m-HfO2(-111) with surface hydroxyls present as bridging OH (2.3 nm⁻²) and terminal OH (2.3 nm⁻²), reaction O-H* + RuO4 → O-RuO3(OH)*, surface cell area 1.31 nm², p = 10 Pa by transition-state theory on optB88-vdW//r2SCAN+rVV10 (remark: r2SCAN+rVV10 missed its lab check on sticking probabilities; a lower path may exist; other bonds change too; the adsorbed and transition states count from slightly different forms of the surface; the product can fall back, so it assumes a further step that takes 1 s; the reference surface relaxed to a lower form; the surface rearranged as it relaxed) => log10(net TOF / s⁻¹) at 150 °C, without competing reactions -5.2, log10(net TOF / s⁻¹) at 250 °C, without competing reactions -6.6, log10(net TOF / s⁻¹) at 350 °C, without competing reactions -7.7, log10(net TOF / s⁻¹) at 450 °C, without competing reactions -8.5